Computed values

GLLB-SC run on Ga2SeS in P63mc, sheet, 1 layer finished: harmonic mean of the directional hole effective masses = 3.211 m_0
mBJ run on orthorhombic Zr2SiGeO8 in Pmmm (remark: doubtful) finished: harmonic mean of the directional hole effective masses = 3.114 m_0
r2SCAN+rVV10 run on spinel Y2CdSe4 finished: harmonic mean of the directional hole effective masses = 0.414 m_0
LDA run on tetragonal YScInN3 in I4mm finished: harmonic mean of the directional hole effective masses = 0.370 m_0
r2SCAN+D3(BJ) run on monoclinic MgCdZn2O4 in Pm finished: harmonic mean of the directional hole effective masses = 0.691 m_0
r2SCAN run on orthorhombic AgInTe2 in Fdd2 finished: harmonic mean of the directional hole effective masses = 0.144 m_0
optB86b-vdW run on monoclinic Ge2SSe in P2_1/m finished: harmonic mean of the directional hole effective masses = 0.584 m_0
PBEsol run on Cu3AgBr4 in P-43m finished: harmonic mean of the directional hole effective masses = 0.359 m_0, Hill-averaged shear modulus G_H = 8.53 GPa, VRH Young's modulus = 24.20 GPa, highest zone-center phonon frequency of the computed cell = 169.4 cm^-1, enthalpy of mixing ΔH_mix from the F-43m end members AgBr and CuBr = 8.799 meV/atom, VRH Poisson's ratio = 0.418
PBE+D3(BJ) run on rhombohedral In2TeSe in R3m, 2D sheet, 3 monolayers finished: harmonic mean of the directional hole effective masses = 1.182 m_0
PBE run on Sr4Hf2ZrTiO12 in P4/m (remark: doubtful) finished: harmonic mean of the directional hole effective masses = 1.927 m_0
r2SCAN run on monoclinic In5Al2GaTe8 in C2 finished: harmonic mean of the directional hole effective masses = 0.289 m_0
PBEsol run on SnGe2Se2Te in P3m1 (remark: doubtful) finished: harmonic mean of the directional hole effective masses = 0.236 m_0